compound & space group & functional & result \\
\hline
NbCu3Te2S2 & Cmm2 & DFT-r2SCAN & elastic stiffness constant C44 20.9 GPa; elastic stiffness constant C55 19.4 GPa; elastic stiffness constant C66 30.6 GPa \\
Pt2Mg3Ba2 & C2/m & DFT-r2SCAN & elastic stiffness constant C44 27.5 GPa; elastic stiffness constant C55 20.6 GPa; elastic stiffness constant C66 23.2 GPa; elastic stiffness constant C15 -0.7 GPa; elastic stiffness constant C25 -0.2 GPa; elastic stiffness constant C35 5.6 GPa \\
Sn2AuMn & P-3m1 & DFT-r2SCAN & elastic stiffness constant C11 101 GPa; elastic stiffness constant C12 56.6 GPa; elastic stiffness constant C13 46.6 GPa; elastic stiffness constant C33 146 GPa; elastic stiffness constant C44 40.2 GPa; elastic stiffness constant C14 3.8 GPa \\
Sc2Cu2P3 & C2/m & DFT-r2SCAN & elastic stiffness constant C46 -11.6 GPa \\